silylation channel of the gas-phase RhCl(PF3)2 + SiH2Cl2 reaction leading to Rh(SiHCl2)(PF3)2 + HCl by transition-state theory with Eckart tunneling on ωB97M-V//ωB97X-D3(BJ) (remark: not checked against measurements; overstated, as the saddle lies below the reactants) → log10 per-collision reaction probability (HPL, 100 °C) -5.2, log10 per-collision reaction probability (HPL, 200 °C) -5.3, log10 per-collision reaction probability (HPL, 300 °C) -5.3, log10 per-collision reaction probability (HPL, 400 °C) -5.3
clean W(110) surface, reaction ethanedithiol → C2H5S2* + H* (ethanedithiol = 1,2-ethanedithiol), 1.13 nm² cell, gas at 10 Pa by transition-state theory on rev-vdW-DF2//r2SCAN+rVV10 (remark: this method missed its lab check on sticking probabilities; an upper limit; no saddle was found) → log10 of the reactive uptake coefficient at 250 °C 0.0
bare TiN(100) slab, reaction Ru(PhEt)(Et-chd) → Ru(PhEt)* + Et-chd* (Ru(PhEt)(Et-chd) = (1-ethyl-1,4-cyclohexadiene)(ethylbenzene)ruthenium) at a full inhibitor layer of acetic acid (bound by AcOH → C2H3O2* + ½ H2; 5.6 per nm²), 1.78 nm² cell, gas at 10 Pa by transition-state theory on r2SCAN+rVV10 (remark: not checked against measurements; a structure isn't fully relaxed; from a constrained structure, not a true saddle; with estimated vibrations) → log10 of the reactive uptake coefficient at 250 °C -47.4
bare C54 TiSi2(001) surface, reaction Mo(NtBu)2(NMe2)2 → Mo(NtBu)2(NMe2)* + NMe2* (Mo(NtBu)2(NMe2)2 = bis(tert-butylimido)bis(dimethylamido)molybdenum), 1.57 nm² cell, gas at 10 Pa by transition-state theory on optB88-vdW//r2SCAN+rVV10 (remark: r2SCAN+rVV10 missed its lab check on sticking probabilities; an upper limit; no saddle was found; other bonds change too; the slab has a lower form) → log10 of the reactive uptake coefficient at 250 °C 0.0
amorphous MoO3 with 4.1 OH per nm² (a model of molybdenum's native oxide), reaction O-H* + Ru(acac)3 → O-Ru(acac)2* + Hacac (Ru(acac)3 = tris(acetylacetonato)ruthenium), 1.46 nm² cell, gas at 10 Pa by transition-state theory on optB88-vdW//r2SCAN+rVV10 (remark: r2SCAN+rVV10 missed its lab check on sticking probabilities; an upper limit; from a constrained structure, not a true saddle; one patch of a glass that a learned potential made; with estimated vibrations) → log10 of the reactive uptake coefficient at 250 °C -0.3
gas-phase reaction Hf(CH3)2Cp2 + HOSiH2OSiH2OH → Hf(OSiH2OSiH2OH)(CH3)Cp2 + CH4, second reactant: a molecular model of a pair of neighbouring silanols; surface modeled: silica by transition-state theory with Eckart tunneling on ωB97M-V//ωB97X-D3(BJ) (remark: not checked against measurements; a proton relay through the neighboring OH wasn't searched, and can be far lower) → log10 per-collision reaction probability (HPL, 100 °C) -8.7, log10 per-collision reaction probability (HPL, 200 °C) -8.7, log10 per-collision reaction probability (HPL, 300 °C) -8.6, log10 per-collision reaction probability (HPL, 400 °C) -8.6
vapor-phase exchange reaction of NbCl5 with SiH3N(CH3)2 yielding Nb(N(CH3)2)Cl4 and SiH3Cl by transition-state theory with Eckart tunneling on ωB97M-V//ωB97X-D3(BJ) (remark: not checked against measurements) → log10 per-collision reaction probability (HPL, 100 °C) -9.1, log10 per-collision reaction probability (HPL, 200 °C) -8.6, log10 per-collision reaction probability (HPL, 300 °C) -8.3, log10 per-collision reaction probability (HPL, 400 °C) -8.0
the gas-phase reaction WF6 + Si(NH2)4 → W(NH2)F5 + SiF(NH2)3, second reactant: a molecular model of an amino group; surface modeled: silicon nitride by transition-state theory with Eckart tunneling on ωB97M-V//ωB97X-D3(BJ) (remark: not checked against measurements; part of the path wasn't followed, so the barrier may be higher) → log10 per-collision reaction probability (HPL, 100 °C) -10.4, log10 per-collision reaction probability (HPL, 200 °C) -9.5, log10 per-collision reaction probability (HPL, 300 °C) -8.9, log10 per-collision reaction probability (HPL, 400 °C) -8.5
the gas-phase reaction MoH2Cp2 + Si(OH)(NH2)3 → MoH(OSi(NH2)3)Cp2 + H2, second reactant: a molecular model of a silanol on nitride; surface modeled: silicon nitride by transition-state theory with Eckart tunneling on ωB97M-V//ωB97X-D3(BJ) (remark: not checked against measurements) → log10 per-collision reaction probability (HPL, 100 °C) -33.3, log10 per-collision reaction probability (HPL, 200 °C) -27.6, log10 per-collision reaction probability (HPL, 300 °C) -23.9, log10 per-collision reaction probability (HPL, 400 °C) -21.2
the gas-phase ligand exchange NbI5 + Si2H6 → NbHI4 + SiH3SiH2I by transition-state theory with Eckart tunneling on ωB97M-V//ωB97X-D3(BJ) (remark: not checked against measurements) → log10 per-collision reaction probability (HPL, 100 °C) -12.8, log10 per-collision reaction probability (HPL, 200 °C) -11.3, log10 per-collision reaction probability (HPL, 300 °C) -10.3, log10 per-collision reaction probability (HPL, 400 °C) -9.6
MoI3 + HI abstraction channel of the gas-phase H + MoI4 reaction by transition-state theory with Eckart tunneling on ωB97M-V//ωB97X-D3(BJ) (remark: not checked against measurements; in ωB97M-V at 300 °C it's limited by collisions, so only an upper bound; a lower saddle may exist; overstated, as the saddle lies below the reactants) → log10 per-collision reaction probability (HPL, 100 °C) 0.0, log10 per-collision reaction probability (HPL, 200 °C) 0.0, log10 per-collision reaction probability (HPL, 300 °C) 0.0, log10 per-collision reaction probability (HPL, 400 °C) 0.0
gas-phase reaction SiCl3(CH2CH2CH3) + Si(NH2)3 → SiCl2(CH2CH2CH3) + SiCl(NH2)3, second reactant: a molecular model of a K centre, which is a threefold Si with an unpaired electron; surface modeled: silicon nitride by transition-state theory with Eckart tunneling on ωB97M-V//ωB97X-D3(BJ) (remark: not checked against measurements) → log10 per-collision reaction probability (HPL, 100 °C) -11.7, log10 per-collision reaction probability (HPL, 200 °C) -10.6, log10 per-collision reaction probability (HPL, 300 °C) -9.9, log10 per-collision reaction probability (HPL, 400 °C) -9.3